Calculated properties

When the aluminum vacancy at the aluminum-terminated (101) face of Al3Ta in the D022 structure (bulk-terminated, minimum-surface-energy termination) is calculated with RPBE + transition-state theory with r²SCAN vibrations (remark: the same calculation in r2SCAN missed its lab check on pure metals' adatoms; this ideal face wouldn't be stable in equilibrium), the lg D_defect (D in cm²/s, 300 °C, along [010]) is -7.9, the log10 of the surface-layer thickness–diffusivity product for mass transport (δD, cm^3 s^-1), 100 °C, along [010], at exact stoichiometry is -23.4, the log10 of the surface-layer thickness–diffusivity product for mass transport (δD, cm^3 s^-1), 300 °C, along [010], at exact stoichiometry is -19.1 and the log10 of the surface-layer thickness–diffusivity product for mass transport (δD, cm^3 s^-1), 400 °C, along [010], at exact stoichiometry is -17.9.

We ran r²SCAN + transition-state theory with r²SCAN vibrations on the lutetium self-interstitial in lutetium monosilicide (space group No. 63) (remark: this method missed its lab check on diffusion in compounds; its lowest form is Lu on Si's site plus Si interstitial) and found that its log10 of the defect diffusion coefficient along the a axis in cm²/s at 300 °C is -10.6.

When a single zirconium atom adsorbed on the silicon-terminated (010) face of ZrSi in the CrB structure (bulk-terminated, minimum-surface-energy termination) is calculated with r²SCAN + transition-state theory with r²SCAN vibrations (remark: this method missed its lab check on pure metals' adatoms; uses lower magnetic states in which it wasn't relaxed), the log10[D_d (cm²/s)] across [001] at T = 300 °C is -5.2, the log10 surface mass diffusivity δD [cm³/s], stoichiometric crystal, across [001], 100 °C is -47.4, the log10 surface mass diffusivity δD [cm³/s], stoichiometric crystal, across [001], 300 °C is -34.2 and the log10 surface mass diffusivity δD [cm³/s], stoichiometric crystal, across [001], 400 °C is -30.5.

We ran PBEsol + transition-state theory with r²SCAN vibrations on Ni_Al-V_Al pair in Al3Ni2 (space group No. 164) (remark: the same calculation in r2SCAN missed its lab check on diffusion in compounds; its lowest form is Ni vacancy plus 2 × Ni on Al's site; a lower path may exist) and found that its lg D of the migrating defect in the [001] direction (c axis), D in cm² s⁻¹, 300 °C is -16.2.

When a single Ti vacancy at the mixed Si/Ti-terminated TiSi(010) surface (FeB type) (surface reconstruction not considered) is calculated with PBEsol + transition-state theory with r²SCAN vibrations (remark: the same calculation in r2SCAN missed its lab check on pure metals' adatoms; this ideal face wouldn't be stable in equilibrium), the log10[D_d (cm²/s)] across [001] at T = 300 °C is -16.2, the log10 surface mass diffusivity δD [cm³/s], stoichiometric crystal, across [001], 100 °C is -39.5, the log10 surface mass diffusivity δD [cm³/s], stoichiometric crystal, across [001], 300 °C is -28.7 and the log10 surface mass diffusivity δD [cm³/s], stoichiometric crystal, across [001], 400 °C is -25.7.

We ran r²SCAN + transition-state theory with r²SCAN vibrations on Al_Mo-V_Mo pair in Al5Mo (space group No. 167) (remark: this method missed its lab check on diffusion in compounds; uses lower magnetic states in which it wasn't relaxed) and found that its lg D of the migrating defect in the [001] direction (c axis), D in cm² s⁻¹, 300 °C is -39.8.

We ran RPBE + transition-state theory with r²SCAN vibrations on interstitial Pt in PtAl (space group P213) (remark: the same calculation in r2SCAN missed its lab check on diffusion in compounds) and found that its log10 D_d (D_d in cm²/s, diffusivity of the defect itself, T = 300 °C) is -10.0.

When Si vacancy in ZrSi2 (space group Cmcm) is calculated with r²SCAN + transition-state theory with r²SCAN vibrations (remark: this method missed its lab check on diffusion in compounds), the lg D of the migrating defect in the [001] direction (c axis), D in cm² s⁻¹, 300 °C is -6.1.

When the Cu adatom on Al/Cu-terminated C2/m CuAl(100) (ideal cut, lowest-energy termination, cell with β = 125°) is calculated with PBEsol + transition-state theory with r²SCAN vibrations (remark: the same calculation in r2SCAN missed its lab check on pure metals' adatoms; a lower path may exist; a lower form of the defect may exist; this ideal face wouldn't be stable in equilibrium), the log10[D_d (cm²/s)] across [0-10] at T = 300 °C is -11.3, the log10 surface mass diffusivity δD [cm³/s], stoichiometric crystal, across [0-10], 100 °C is -35.4, the log10 surface mass diffusivity δD [cm³/s], stoichiometric crystal, across [0-10], 300 °C is -25.8 and the log10 surface mass diffusivity δD [cm³/s], stoichiometric crystal, across [0-10], 400 °C is -23.2.

We ran PBEsol + transition-state theory with r²SCAN vibrations on the Al adatom on Al/Y-terminated D019 Al3Y(10-10) (bulk-terminated, minimum-surface-energy termination) (remark: the same calculation in r2SCAN missed its lab check on pure metals' adatoms) and found that its lg D_defect (D in cm²/s, 300 °C, along [001]) is -13.8, its log10 of the surface-layer thickness–diffusivity product for mass transport (δD, cm^3 s^-1), 100 °C, along [001], at exact stoichiometry is -31.6, its log10 of the surface-layer thickness–diffusivity product for mass transport (δD, cm^3 s^-1), 300 °C, along [001], at exact stoichiometry is -24.0 and its log10 of the surface-layer thickness–diffusivity product for mass transport (δD, cm^3 s^-1), 400 °C, along [001], at exact stoichiometry is -21.9.

We ran r²SCAN + transition-state theory with r²SCAN vibrations on the vanadium self-interstitial in vanadium trialuminide (space group No. 139) (Strukturbericht D0_22) (remark: this method missed its lab check on diffusion in compounds; a lower path may exist; uses lower magnetic states in which it wasn't relaxed) and found that its lg D of the migrating defect in the [001] direction (c axis), D in cm² s⁻¹, 300 °C is -17.7.

We ran r²SCAN + transition-state theory with r²SCAN vibrations on Al vacancy in Cu2Al3 (space group P-3m1) (remark: this method missed its lab check on diffusion in compounds; its lowest form is Cu vacancy plus Cu on Al's site) and found that its lg D of the migrating defect in the [001] direction (c axis), D in cm² s⁻¹, 300 °C is -10.2.

We ran PBEsol + transition-state theory with r²SCAN vibrations on the silicon self-interstitial in lanthanum disilicide (space group No. 141) (remark: the same calculation in r2SCAN missed its lab check on diffusion in compounds; a lower path may exist) and found that its lg D of the migrating defect in the [001] direction (c axis), D in cm² s⁻¹, 300 °C is -10.0.

We ran r²SCAN + transition-state theory with r²SCAN vibrations on the Si vacancy on Si-terminated C54 TiSi2(111) (top atoms shifted to the lowest form found in the cut's own cell, with a the shortest axis and c the longest) (remark: this method missed its lab check on pure metals' adatoms; its lowest form is 2 × Si vacancy plus Si adatom; a lower path may exist; a lower form of the defect may exist; the path runs obliquely to this direction) and found that its lg D_defect (D in cm²/s, 300 °C, along [-110]) is -11.1, its log10 of the surface-layer thickness–diffusivity product for mass transport (δD, cm^3 s^-1), 100 °C, along [-110], at exact stoichiometry is -30.4, its log10 of the surface-layer thickness–diffusivity product for mass transport (δD, cm^3 s^-1), 300 °C, along [-110], at exact stoichiometry is -23.5 and its log10 of the surface-layer thickness–diffusivity product for mass transport (δD, cm^3 s^-1), 400 °C, along [-110], at exact stoichiometry is -21.5.

We ran PBEsol + transition-state theory with r²SCAN vibrations on interstitial Si in Mo5Si3 (space group I4/mcm) (remark: the same calculation in r2SCAN missed its lab check on diffusion in compounds) and found that its log₁₀(D_d / cm² s⁻¹) of the defect itself at 300 °C, perpendicular to the c axis is -12.9.

We ran PBEsol + transition-state theory with r²SCAN vibrations on the Ta adatom on Si-terminated C40 TaSi2(10-10) (top atoms shifted to the lowest form found in the cut's own cell) (remark: the same calculation in r2SCAN missed its lab check on pure metals' adatoms; its lowest form is Ta on Si's site plus Si adatom; a lower path may exist; may not be converged with the cell's size; this form of the face wouldn't be stable in equilibrium) and found that its lg D_defect (D in cm²/s, 300 °C, along [010]) is -15.3, its log10 of the surface-layer thickness–diffusivity product for mass transport (δD, cm^3 s^-1), 100 °C, along [010], at exact stoichiometry is -51.6, its log10 of the surface-layer thickness–diffusivity product for mass transport (δD, cm^3 s^-1), 300 °C, along [010], at exact stoichiometry is -36.6 and its log10 of the surface-layer thickness–diffusivity product for mass transport (δD, cm^3 s^-1), 400 °C, along [010], at exact stoichiometry is -32.4.

We ran r²SCAN + transition-state theory with r²SCAN vibrations on Si_Pt-V_Pt pair in diplatinum silicide (space group No. 139) (remark: this method missed its lab check on diffusion in compounds; a lower path may exist) and found that its lg D of the migrating defect in the [001] direction (c axis), D in cm² s⁻¹, 300 °C is -12.4.

We ran RPBE + transition-state theory with r²SCAN vibrations on the Ir vacancy on Ir/Si-terminated MnP-type IrSi(010) (ideal cut) (remark: the same calculation in r2SCAN missed its lab check on pure metals' adatoms; the perfect crystal would probably distort at 0 K; a lower path may exist; this ideal face wouldn't be stable in equilibrium; the crystal distorts easily, so it may depend on the cell) and found that its log10[D_d (cm²/s)] across [100] at T = 300 °C is -22.5.

When the gold self-interstitial in AlAu (space group No. 11) (β = 92°) is calculated with RPBE + transition-state theory with r²SCAN vibrations (remark: the same calculation in r2SCAN missed its lab check on diffusion in compounds), the log₁₀(D_def/(cm² s⁻¹)) at 300 °C across (001) is -8.8.

When the Mo adatom on Mo/Si-terminated A15 Mo3Si(211) (bulk-terminated, minimum-surface-energy termination) is calculated with RPBE + transition-state theory with r²SCAN vibrations (remark: the same calculation in r2SCAN missed its lab check on pure metals' adatoms; this ideal face wouldn't be stable in equilibrium), the log10[D_d (cm²/s)] across [01-1] at T = 300 °C is -13.2, the log10 surface mass diffusivity δD [cm³/s], stoichiometric crystal, across [01-1], 100 °C is -37.8, the log10 surface mass diffusivity δD [cm³/s], stoichiometric crystal, across [01-1], 300 °C is -28.1 and the log10 surface mass diffusivity δD [cm³/s], stoichiometric crystal, across [01-1], 400 °C is -25.4.

We ran r²SCAN + transition-state theory with r²SCAN vibrations on scandium–silicon divacancy in scandium monosilicide (space group No. 63) (remark: this method missed its lab check on diffusion in compounds; a lower path may exist; uses lower magnetic states in which it wasn't relaxed) and found that its log₁₀ of the defect's own diffusivity parallel to b (cm²/s, not multiplied by defect concentration) at 300 °C is -18.8.

When the Al adatom on Al/Pt-terminated fluorite PtAl2(110) (surface reconstruction not considered) is calculated with PBEsol + transition-state theory with r²SCAN vibrations (remark: the same calculation in r2SCAN missed its lab check on pure metals' adatoms; this ideal face wouldn't be stable in equilibrium), the lg D_defect (D in cm²/s, 300 °C, along [-110]) is -8.8.

When Rh-Si divacancy in Rh2Si (space group Pnma) is calculated with PBEsol + transition-state theory with r²SCAN vibrations (remark: the same calculation in r2SCAN missed its lab check on diffusion in compounds; a lower path may exist), the log10 of the defect diffusion coefficient along the a axis in cm²/s at 300 °C is -12.6.

When Zr_Al-V_Al pair in zirconium trialuminide (space group No. 221) is calculated with PBEsol + transition-state theory with r²SCAN vibrations (remark: the same calculation in r2SCAN missed its lab check on diffusion in compounds), the log10 D_d (D_d in cm²/s, diffusivity of the defect itself, T = 300 °C) is -11.8.